Computed values

With rev-vdW-DF2//r2SCAN+rVV10, we obtain for the reaction O-H* + SiMe3(NMe2) → O-SiMe3* + HNMe2 (first ligand exchange) on α-quartz SiO2(10-10) with 7.6 vicinal silanols per nm² (1.31 nm² surface cell) (remark: r2SCAN+rVV10 missed its lab check on barriers; a barrierless path may exist; a higher saddle may lie on the way; a lower path may exist; other bonds change too; the saddle covers only a later part of the step) an activation energy of the reverse reaction starting from the adsorbed products of 1.73 eV and an overall energy barrier including desorption (largest rise from any state to a later one) of 1.02 eV.

Calculations on the reaction CH3* + H* → CH4(g) (recombinative desorption) at two neighbouring atoms of a step's edge (Si-CH3 and Si-H) on otherwise H-covered Si(001)-2×1 with unrebonded SB steps (4.73 nm² cell) with RPBE//r2SCAN+rVV10 (remark: r2SCAN+rVV10 missed its lab check on barriers; a spin crossing wasn't calculated; a state with two lone dangling bonds may have a lower, spin-polarized form; its electronic state is in doubt) yield an activation energy of the reverse reaction starting from the adsorbed products of 1.34 eV.